Calculated properties

MoReSe4 (P-6m2) was studied in r²SCAN (remark: doubtful: it includes the strain energy of another functional's geometry), where its energy of formation equals -0.41 eV/atom.